Calculated properties

## ZnGeSb (P-3m1, no. 164)
r²SCAN results
E_f: 0.07 eV/atom

## TiCuGe (P-62m)
r²SCAN results
E_f: -0.44 eV/atom